DFT results

In diffusion along the Σ5 (210)[001] symmetric tilt grain boundary in fcc Ir by DFT-PBEsol (remark: the same calculation in r2SCAN missed its lab check) -> segregation energy from its most stable site in bulk Ir (negative if bound) -1.18 eV
Cu diffusion along the Ir(111)/N-terminated TiN(111) coincidence interface, matched at 16:13 surface cells, rotated by 13.9°, TiN strained by 0.8% and 0.8% by RPBE (remark: the same calculation in r2SCAN missed its lab check; an idealized interface) -> segregation energy from its most stable site in bulk Ir (negative if bound) -0.76 eV